Calculated properties

We ran LC-ωPBE on a Ga dangling bond (backed by three N) near the interface of Si3N4 on the polar faces of GaN (0.6 Å into the GaN from interface 1, the Ga face, (0001), of GaN against Si3N4, total charge 0, reaction: Ga• + HF → Ga-F + H) (remark: one path at one site in one model; the released atom ends up bonded, not free; an end point may not be fully relaxed; the start is hardly a minimum; not checked against measurements) and found that its energy of the initial state relative to the neutral dangling bond alone and HF in the gas is 0.72 eV.

When a dangling bond on an In atom bonded to two As and one O, close to the interface of In-terminated InAs(001) with HfO$_{2}$ (0.3 Å into the InAs from interface 1, the upper cation-terminated (001) face of InAs against HfO2, total charge 0, reaction: among the atoms of In• + HF, a step that breaks As-In and F-H and forms As-H) is calculated with r²SCAN+rVV10 (remark: one path at one site in one model; not checked against measurements), the energy of the initial state relative to the neutral dangling bond alone and HF in the gas is -0.37 eV and the energy of the final state relative to the neutral dangling bond alone and HF in the gas is -0.75 eV.